Simulation summary

With r2SCAN+rVV10, we obtain for Tl3Dy2ErTe6 (C2/m) an effective mass of holes along c* of 0.15 mₑ, a hole effective mass along the a axis of 0.27 mₑ and an effective mass of holes in the b direction of 0.27 mₑ.
With DFT-r2SCAN, we obtain for Mn4Se5S (C2/m) a C46 of -3.4 GPa.
Calculations on MoTa$_3$Se$_2$S$_6$ (Imm2) with r2SCAN+rVV10 yield a mean energy of the filled sulfur 3p states measured from the Fermi level of -3.40 eV.
With DFT-r2SCAN, we obtain for Cu$_3$Ni$_2$Sc$_4$ (P$\bar{3}$m1) a per-atom electron population of the occupied Sc(3d) states of 2.0, a mean energy of the filled scandium 3d states measured from the Fermi level of -2.00 eV, a per-atom electron population of the occupied Ni(3d) states of 8.9, a mean energy of the filled nickel 3d states measured from the Fermi level of -2.04 eV, a per-atom electron population of the occupied Cu(3d) states of 9.7 and a mean energy of the filled copper 3d states measured from the Fermi level of -3.25 eV.
With DFT-r2SCAN, we obtain for FeNb$_8$ (Fmmm) a formation enthalpy of 0.0 eV atom⁻¹.
Calculations on GaLa$_2$Sb (Cmcm) with r2SCAN+rVV10 yield a reflectivity (450 nm) of 43 %, a reflectivity (550 nm) of 41 %, a reflectivity (633 nm) of 44 % and a reflectivity (650 nm) of 43 %.
Calculations on Cu$_4$NaF$_8$ (C2/m) with r2SCAN+U yield a partial DOS of Cu 3d states at E$_F$ per eV and Cu atom of 2.52 and a partial DOS of F 2p states at E$_F$ per eV and F atom of 0.24.
With DFT-r2SCAN, we obtain for TaCoRuIr (Pmmm) a mean Co spin moment together with the spin it induces in its surroundings of 1.03 μ_B.
With r2SCAN + SOC, we obtain for Na2Ge2S5 (Cmcm) a valence-band spin splitting of 0.00 meV, a valence-band spin-splitting coefficient α of 0.00 eV Å, a spin splitting Δ$_{CB}$ of 0.00 meV and a k-linear conduction-band spin-splitting coefficient of 0.00 eV Å.
Calculations on CuCs$_4$O$_2$ (C2/m) with r2SCAN+rVV10 yield an average Bader volume per Cs atom of 58.7 Å3, an average Bader volume per Cu atom of 23.4 Å3 and an average Bader volume per O atom of 16.8 Å3.
Calculations on Eu (Cmme) with DFT-r2SCAN yield a V$_{zz}$ at the Eu nucleus of 1.28 ×10²¹ V/m², a η$_Q$(Eu) of 0.16, a magnitude of e²qQ/h at the Eu site of 27.9 MHz and a max. NQR freq. (Eu) of 8.32 MHz.
Calculations on C3H4KN3OS3 (P-1) with r2SCAN+rVV10 shifted to the HSE06 gap yield a principal refractive index at 589 nm (26° from a) of 1.68, a RI (λ = 589 nm, close to the ac-plane normal) of 2.18 and an index of refraction at 589 nm for light polarized 34° from the c-axis of 2.35.
Calculations on CrTi$_3$P$_6$O$_{24}$ (R3) with r2SCAN shifted to the HSE06 gap yield a calculated absorption edge offset above E$_g$ of 0.04 eV, an energy at which direct absorption first reaches 10 per micrometre of 1.60 eV, a direct optical absorption coefficient α at λ = 589 nm of 32 per μm and a η$_{max}$ of an ideal 0.5 μm thick solar cell (direct transitions only) of 31.4 %.
Calculations on GaBaAs$_2$ (C2/c) with r2SCAN+rVV10 yield an atomic volume of 28 A^3/atom.
With DFT-r2SCAN, we obtain for SnNi$_2$Hf$_2$ (Cmmm) a DOS(E$_F$) (with SOC) of 0.49 per eV per atom.
Calculations on Sr2PdPtO6 (R-3) with DFT-r2SCAN yield an average Bader volume per Sr atom of 15.2 Å3, an average Bader volume per Pd atom of 11.3 Å3, an average Bader volume per Pt atom of 12.2 Å3 and an average Bader volume per O atom of 11.7 Å3.